At the DFT (r2SCAN) level, a Zn atom (neighbours O at 1.86, 1.87 and 1.89 Å; nearest metal Ga at 2.75 Å; 2.62 Å from the defect) at an O vacancy (charge +2; the missing O was bonded to 1 In and 2 Zn; nearest metals Zn at 2.6 Å, Zn at 2.7 Å, In at 3.1 Å, Zn at 3.5 Å and Ga at 3.6 Å) in a-InGaZnO4 obtained at a quenching rate of 270 K ps⁻¹ (remark: such values missed their lab check; a learned potential made the glass; includes a lasting rearrangement of the glass) shows a ⁶⁷Zn NMR quadrupolar coupling parameter C_Q of 49.5 MHz and a η_Q of 0.36.